Calculations on the dissociation of adsorbed MoO2Cl2 into adsorbed MoOCl2 and O on Cl-covered, Si-terminated tetragonal MoSi2(112) (8.1 Cl nm⁻²) (1.24 nm² surface supercell) with optB88-vdW//rev-vdW-DF2 (remark: the same calculation in rev-vdW-DF2 missed its lab check on clean surfaces' barriers; the layer has a lower arrangement that the search missed; the surface itself rearranges; the layer rearranges into a higher form than its reference, and a lower one may exist; may include a further rebuilding of the surface) yield an energy of the transition state relative to the gas-phase reactant of -0.74 eV and an energy of the transition state less that on the clean surface, both relative to the gas of 1.81 eV.
Calculations on the reaction SiFI3* → SiFI2* + I* on Si-terminated tetragonal WSi2(112) with RPBE//rev-vdW-DF2 (remark: the saddle is mainly another motion than the bond's breaking) yield an energy of the transition state relative to the gas-phase reactant of 0.66 eV.